Calculated properties

DFT-PBEsol gives an ordered alloy with N substituting for 1 of 8 As atoms in GaAs (space group No. 216) (neutral Ga$_8$As$_7$N supercell, space group F$\bar{4}$3m) a mean lattice constant a (of the host's cell) of 5.522 Å.

RPBE gives an ordered alloy with Zr on 1 of 16 Mo sites in Mo (space group Im-3m) (neutral Mo15Zr cell of symmetry Pm-3m) a mean lattice constant a (of the host's cell) of 3.196 Å.